{"formula": "Ru5CuAl6", "sg": "Immm", "case": "neutral O interstitial, 24-atom cell, from the pure elements", "xc": "HSE06 hybrid DFT", "remark": "doubtful: it includes the strain energy of another functional's geometry", "E_form [eV]": -0.53}